| formula | system | method | remark | ¹⁷O quadrupole coupling constant (C_Q) [MHz] |
|---|---|---|---|---|
| a-InGaZnO4 (low density, 5.24 g/cc) | O atom (bonded to 2 In and 2 Zn; to 2 In and 1 Zn without the defect; 3.00 Å from the defect) at an O vacancy holding two H (charge 0; as two H on metals; the missing O was bonded to 2 Ga and 2 Zn; nearest metals Ga at 1.8 Å, Zn at 2.1 Å, Ga at 2.7 Å, Zn at 2.7 Å and Zn at 3.6 Å) | LAK on r2SCAN geometries | such values missed their lab check; a learned potential made the glass; includes a lasting rearrangement of the glass | 2.39 |